compound  space group  theory  bulk elastic modulus [GPa]
orthorhombic HfGa2Al8  Immm, orthorhombic  r2SCAN meta-GGA  88
kagome FeSn  -  r2SCAN meta-GGA  95
orthorhombic HoSnGe  Cmcm, orthorhombic  r2SCAN meta-GGA  73
rhombohedral K8PuO6  R-3, rhombohedral  r2SCAN+rVV10  19
orthorhombic Lu5Re2C7  Cmmm, orthorhombic  r2SCAN meta-GGA  178
monoclinic Au3F8  P21/c, monoclinic  r2SCAN+rVV10  33
orthorhombic Y3P2S  Immm, orthorhombic  r2SCAN meta-GGA  93
tetragonal Pd9PtZn2  P4/mmm, tetragonal  r2SCAN meta-GGA  183
hexagonal W2AlB  P63/mmc, hexagonal  r2SCAN meta-GGA  218
rhombohedral Y8GeSi3Te4  R-3m, rhombohedral  r2SCAN+rVV10  66
monoclinic Lu2Hf2O7  C2/m, monoclinic  r2SCAN meta-GGA  119
cubic YbPt2  Fd-3m, cubic  r2SCAN meta-GGA  163
tetragonal YPt2Ga2  P4/nmm, tetragonal  r2SCAN meta-GGA  144
monoclinic C12H8CdI2N4O  P21, monoclinic  r2SCAN+rVV10  13
VRuIr2  Ama2  r2SCAN meta-GGA  333
monoclinic HfZrTiPd4As4  Pm, monoclinic  r2SCAN meta-GGA  136